First-principles data

When ZnCoO2 (Pna21) is calculated with r2SCANh, the maximum local magnetic moment is 2.45 μ_B, the μ_0M_s is 0.00 T and the ferromagnetic stabilization energy relative to the lowest competing magnetic order is -30 meV per magnetic atom. When the (001) face of Fe<sub>2</sub>ScSi<sub>2</sub>Sm (P4/nmm, tetragonal) is calculated with DFT-r2SCAN, the specific surface energy is 0.67 J/m².